- rock-salt InN: r²SCAN+rVV10 net magnetic moment μ 0.0 μ_B/atom
- Pr5Si4 in No. 191: r²SCAN bulk modulus B0 68 GPa